r2SCAN run on Ga2Au3Ba (P6/mmm, #191), neutral H in an interstitial position, 36-atom host supercell finished: largest atomic shift in the host crystal = 0.116 Å
PBEsol run on Mg3CdSn2O8 (Imm2) finished: calculated largest E_g near the Fermi energy = 2.050 eV, calculated gap between the highest occupied and lowest unoccupied levels = 2.050 eV